Crystal, Space group, Functional, Remark, Enthalpy of formation [eV atom⁻¹], measured
cubic perovskite YAlO3, -, MACE-MPA-0+D3(BJ) (machine-learned potential), -, -3.46, "YAlO3 (perovskite, Pnma): formation enthalpy -1813.4 kJ/mol (298 K)"
NaLaSn2O6, Fm-3m, DFT (PBE), -, -2.00, -
MgCuO2, P-6m2, DFT (PBEsol), -, -1.59, -
La3AlO6, Cm, DFT (r2SCAN), -, -3.56, -
Zn2NBr, Pnma, MACE-MPA-0+D3(BJ) (machine-learned potential), -, -0.49, -
ScPb2TaO6, Amm2, AM05, doubtful: it includes the strain energy of another functional's geometry, -2.32, -
AuAgSb, P4/nmm, DFT (PBEsol), -, 0.01, -
ordered SnS0.75Se1.25, P3m1, r²SCAN+rVV10, doubtful: it includes the strain energy of another functional's geometry, -0.18, -
GaAlAsSb, R3m, rVV10, -, -0.23, -
ordered In0.5Ga0.5O, P-6m2, PBE+D3(BJ), -, -1.21, -
In2GaAs3, P63mc, DFT (PBE), -, -0.24, -
Al2NP, R3m, PBE+D3(BJ), -, -0.69, -